Task: estimate the optB88-vdW//rev-vdW-DF2 result for the CO2* → CO* + O* step on an Mo(110) surface pre-dosed with 10.7 CO per nm² (supercell area of 1.12 nm²) (remark: the same calculation in rev-vdW-DF2 missed its lab check on clean surfaces' barriers; the saddle is mainly another motion than the bond's breaking).
Answer: barrier height from the adsorbed reactant to the transition state 0.57 eV and Ea of the reverse step, with the products adsorbed apart as the reference 1.45 eV

Q: What does r2SCAN+rVV10//rev-vdW-DF2 give for NH3* dissociation to NH2* + H* on O/Ru(10-15) with 8.9 O atoms/nm² (supercell area of 1.35 nm²) (remark: the same calculation in rev-vdW-DF2 missed its lab check on clean surfaces' barriers; the layer rearranges into a higher form than its reference, and a lower one may exist; the barrier may be too high, as the path starts above the reactants' lowest state; the search may have missed a lower arrangement of the layer)?
A: The barrier height from the adsorbed reactant to the transition state is 2.00 eV and the Ea of the reverse step, with the products adsorbed apart as the reference is 1.15 eV.

Task: estimate the r2SCAN+rVV10//rev-vdW-DF2 result for TaNBr2_ad → TaBr2_ad + N_ad on TaN(10-11) (ε phase, N termination) (remark: the same calculation in rev-vdW-DF2 missed its lab check; the saddle has no imaginary mode on a rigid slab).
Answer: barrier height from the adsorbed reactant to the transition state 1.81 eV

Task: estimate the r2SCAN+rVV10//rev-vdW-DF2 result for the reaction C6H6* → cyclo[CCHCHCHCHCH]* + H* on Co(0001) (remark: the same calculation in rev-vdW-DF2 missed its lab check).
Answer: barrier height from the adsorbed reactant to the transition state 0.99 eV and transition-state energy relative to the gas-phase reactant -0.62 eV

Q: What does r2SCAN+rVV10//rev-vdW-DF2 give for the reaction cyclo[CH(SiI2)CHCHCHCH]* → (Cp)* + SiI2* on Si-terminated CoSi2(111) (remark: the same calculation in rev-vdW-DF2 missed its lab check)?
A: The barrier height from the adsorbed reactant to the transition state is 0.43 eV.

Task: estimate the r2SCAN+rVV10//rev-vdW-DF2 result for the dissociation of adsorbed SiClI into adsorbed SiI and adsorbed Cl on the Si-terminated (021) surface of C49-TiSi2 (indexed with a < c < b) (remark: the same calculation in rev-vdW-DF2 missed its lab check; the saddle has no imaginary mode on a rigid slab; the surface itself rearranges).
Answer: barrier height from the adsorbed reactant to the transition state 0.26 eV

Task: estimate the optB88-vdW//rev-vdW-DF2 result for the formation of Al(N(CH3)2)(Cp)* and N(CH3)2* from Al(N(CH3)2)2(Cp)* on Al3Sc(111) terminated by both Al and Sc atoms (remark: the same calculation in rev-vdW-DF2 missed its lab check).
Answer: barrier height from the adsorbed reactant to the transition state 0.64 eV and transition-state energy relative to the gas-phase reactant -1.62 eV

Task: estimate the optB88-vdW//rev-vdW-DF2 result for the Si2Cl6* → SiCl2SiCl3* + Cl* step on the Si-terminated PtSi(011) slab (axes b < a < c) (remark: the same calculation in rev-vdW-DF2 missed its lab check).
Answer: barrier height from the adsorbed reactant to the transition state 0.46 eV and transition-state energy relative to the gas-phase reactant -0.21 eV

Task: estimate the RPBE//rev-vdW-DF2 result for CH3CCHCCH2* dissociation into CH3CCH* and CH2C* on the Al/Rh-terminated RhAl(110) surface (remark: the barrier may be too low, as DFT didn't follow the whole path).
Answer: barrier height from the adsorbed reactant to the transition state 1.16 eV

Q: What does RPBE//rev-vdW-DF2 give for the elementary step MoO2NBr* → MoO2N* + Br* on β-Mo2N(001) (Mo/N termination)?
A: The barrier height from the adsorbed reactant to the transition state is 0.03 eV.

Q: What does rev-vdW-DF2 give for HCN* dissociation to CN* and H* on the Al/Ni-terminated NiAl(110) surface at a preadsorbed Al(CH3) coverage of 7.5 nm⁻² (supercell area of 0.94 nm²) (remark: this method missed its lab check on clean surfaces' barriers; an adsorbed state may be short-lived; the barrier may be too high, as the path starts above the reactants' lowest state; the saddle has no imaginary mode on a rigid slab; the layer rearranges into a higher form than its reference, and a lower one may exist)?
A: The barrier height from the adsorbed reactant to the transition state is 1.98 eV.

Task: estimate the optB88-vdW//rev-vdW-DF2 result for P2* dissociation into 2 P* on the Al/Co-terminated CoAl(110) surface (remark: the same calculation in rev-vdW-DF2 missed its lab check; the saddle has no imaginary mode on a rigid slab).
Answer: barrier height from the adsorbed reactant to the transition state 0.15 eV